Computed values

Within r2SCAN, TlGaS$_2$ (thallium gallium disulfide) (I222, No. 23) is found to have a formation energy of -0.42 eV/atom.